First-principles data

r²SCAN ΔSCF on r²SCAN+rVV10 geometries run on fluorinated α-Al2O3(0001), with 15.3 bridging F per nm², surface Al atom (bonded to 2 F and 3 O, and to N of the adsorbate; 0.8 Å below the adsorbate-free surface's top heavy atom; one of 2 alike) beside reacted NH (turned into FHN (with F from the slab, on Al)), coverage 0.73 per nm² (remark: its lab check passed, but had no case like this; other products may be lower) finished: Al 2p3/2 BE shift from the substrate signal = -0.15 eV, Al 2p3/2 core-level shift excluding final-state screening, relative to the same line of the substrate = -0.41 eV, Al 2p3/2 core-level shift from the substrate line (final-state part only) = 0.26 eV